Simulation summary

Calculations on a Si atom (in SiH3; bonded to 3 H, and to O of the surface) of reacted Si2H6 (split into SiH3 (on Si) and H4OSi (with OH from the slab, with no bond to the surface)) on Si0.5Ge0.5(100), with OH on each dimer's Si and H on its Ge, on alternate sides of the row (coverage 0.82 per nm²) with HSE06 ΔSCF on r²SCAN+rVV10 geometries (remark: its lab check passed, but had no case like this; one random arrangement of the alloy; other products may be lower) yield an E_B(Si 2p3/2) (adsorbate-free surface E_vac = 0, calibrated to one experimental line) of 106.57 eV and a silicon 2p3/2 core-electron binding energy shift (ΔCEBE) from the same level in the substrate of 2.84 eV. With r²SCAN ΔSCF on r²SCAN+rVV10 geometries, we obtain for a Si atom (bonded to 3 O and C) of intact adsorbed (3-aminopropyl)triethoxysilane on amorphous SiO2 surface at a coverage of 4.1 F atoms per nm² (0.69 nm⁻² coverage) (remark: its lab check passed, but had no case like this; one small patch, and a learned potential made the glass; the surface is metastable, as it has a lower form) an E_B(Si 2p3/2) (adsorbate-free surface E_vac = 0, calibrated to one experimental line) of 107.56 eV, a silicon 2p3/2 core-electron binding energy shift (ΔCEBE) from the same level in the substrate of -1.95 eV, a ΔBE_initial(Si 2p3/2) vs. substrate peak of -1.68 eV and a final-state contribution to the Si 2p3/2 core-level shift relative to the substrate peak of -0.27 eV. Calculations on a surface Si atom (bonded to 3 N, and to C of the adsorbate; 0.3 Å below the adsorbate-free surface's top heavy atom) beside reacted hexafluoroacetylacetone (enol) (split into C5HF6O2 (on N and Si) and H (on N)) on bare β-Si3N4(0001) (coverage 0.67 per nm²) with r²SCAN ΔSCF on r²SCAN+rVV10 geometries (remark: its lab check passed, but had no case like this; the surface is metastable, as it has a lower form; other products may be lower) yield an E_B(Si 2p3/2) (adsorbate-free surface E_vac = 0, calibrated to one experimental line) of 107.15 eV, a silicon 2p3/2 core-electron binding energy shift (ΔCEBE) from the same level in the substrate of 0.34 eV, a ΔBE_initial(Si 2p3/2) vs. substrate peak of 0.37 eV and a final-state contribution to the Si 2p3/2 core-level shift relative to the substrate peak of -0.03 eV. Calculations on a Si atom (bonded to 2 Cl, and to 2 Si of the surface) of intact adsorbed SiCl2 on clean NiSi(010) (Pnma setting, b the shortest axis) (0.89 nm⁻² coverage) with r²SCAN ΔSCF on r²SCAN+rVV10 geometries (remark: its lab check passed, but had no case like this; the thin slab distorts; the surface is metastable, as it has a lower form; at best metastable, as a reacted form is lower) yield a Si 2p3/2 core-level binding energy relative to E_F (calibrated against one experimental peak) of 100.73 eV, a silicon 2p3/2 core-electron binding energy shift (ΔCEBE) from the same level in the substrate of 1.16 eV, a ΔBE_initial(Si 2p3/2) vs. substrate peak of 0.80 eV and a final-state contribution to the Si 2p3/2 core-level shift relative to the substrate peak of 0.36 eV. With r²SCAN ΔSCF on r²SCAN+rVV10 geometries, we obtain for a surface Si atom (bonded to 4 Si; 1.0 Å below the adsorbate-free surface's top heavy atom) beside reacted AlMe2Cl (split into CH3AlCl (on Si) and CH3 (on Si)) on bare Si(111), with adatoms and rest atoms (2×2) (coverage 0.65 per nm²) (remark: its lab check passed, but had no case like this; the real surface's full reconstruction is left out; other products may be lower) an E_B(Si 2p3/2) (adsorbate-free surface E_vac = 0, calibrated to one experimental line) of 104.50 eV, a silicon 2p3/2 core-electron binding energy shift (ΔCEBE) from the same level in the substrate of 0.42 eV, a ΔBE_initial(Si 2p3/2) vs. substrate peak of 0.51 eV and a final-state contribution to the Si 2p3/2 core-level shift relative to the substrate peak of -0.09 eV. Calculations on a Si atom (in SiH2; bonded to 2 H, and to 2 O of the surface) of reacted SiH2I2 (split into SiH2 (on O) and 2 × I (on Ga)) on clean β-Ga2O3(010) slab (0.73 nm⁻² coverage) with r²SCAN ΔSCF on r²SCAN+rVV10 geometries (remark: its lab check passed, but had no case like this; the surface is metastable, as it has a lower form; other products may be lower) yield an E_B(Si 2p3/2) (adsorbate-free surface E_vac = 0, calibrated to one experimental line) of 108.01 eV. With r²SCAN ΔSCF on r²SCAN+rVV10 geometries, we obtain for a Si atom (bonded to 3 H and N, and to O of the surface) of intact adsorbed SiH3(NMe2) on bare MgO(100) surface (0.71 nm⁻² coverage) (remark: its lab check passed, but had no case like this) an E_B(Si 2p3/2) (adsorbate-free surface E_vac = 0, calibrated to one experimental line) of 105.35 eV.